DFT results

Compound; Symmetry; Method; Remark; Formation energy [eV per atom]
monoclinic S₂Te₂Zr₅; C2/m; PET-OMat-S (machine-learned potential); -; -1.09
PdPt3Te7Se; P1; r2SCAN meta-GGA; -; -0.27
tetragonal AlAsHf₂Ni₂; I4̄2d; PET-OMat-S (machine-learned potential); -; -0.69
tetragonal CuNi₂W; P4/mmm; MS0; doubtful: it includes the strain energy of another functional's geometry; 0.05